First-principles data

compound, space group, case, functional, remark, result
4Hc-tantalum diselenide, -, "Ge replacing Se (site 2 of 4), doped with 4.17% germanium", optB88-vdW, -, density of states within about 0.4 eV of the Fermi level 0.664 states/eV per atom
ZrCr2Al4, I4/mmm, "neutral Al-on-Cr antisite, 28-atom cell, from the pure elements", r²SCAN, -, formation energy -0.23 eV
(11-20)-oriented Sc4InSnC2 surface, P-6m2, 6.6 Å thin film, vdW-DF3-opt2, doubtful, density of states within about 0.2 eV of the Fermi level 0.426 states/eV per atom
CaIrPtSi2, Cmme, -, r²SCAN, -, density of states within about 0.4 eV of the Fermi level 0.344 states/eV per atom
Cu3TaNbO8, P1, -, HSE06, not the ground state, formation energy -1.86 eV per atom
Ag2RuBr6, R-3, "2D sheet, 2-layer", rVV10, -, cleavage energy 0.36 J/m²
(010)-oriented TeSe surface, P212121, 16.4 Å thin film, PBEsol+D3(BJ), doubtful, density of states within about 0.2 eV of the Fermi level 0.326 states/eV per atom
(110)-oriented ZrCu2Ga surface, Fm-3m, 6.5 Å thin film, LDA, doubtful: it includes the strain energy of another functional's geometry, surface energy 1.92 J/m²
Ti3NiPt3Bi4, Cm, -, SevenNet-0+D3(BJ) (machine-learned potential), -, shear modulus (Hill average) 19.25 GPa; Young's modulus (Hill average) 54.57 GPa; highest zone-centre vibration of the computed cell 245.9 cm⁻¹; energy of mixing from Ti3Pt4Bi4 and Ti3Ni4Bi4 in the I-42m structure -8.399 meV/atom; Poisson's ratio (Hill average) 0.418; longitudinal speed of sound in a polycrystal 3.471 km/s
BaSrPt8B2, P6/mmm, "neutral native Ba interstitial, 36-atom simulation cell, with respect to the elemental phases", SevenNet-0 (machine-learned potential), doubtful: a label or description may not fit the structure that was computed, formation energy 3.40 eV
nickel monoaluminide (NiAl), I41/amd, "neutral O interstitial defect, supercell size: 36 atoms", r²SCAN, -, largest shift of a host atom 0.413 Å
(110)-oriented Ca2Ag surface, Pnma, 3.5 Å thin film, r2SCAN+SOC, doubtful, density of states within about 0.2 eV of the Fermi level 0.761 states/eV per atom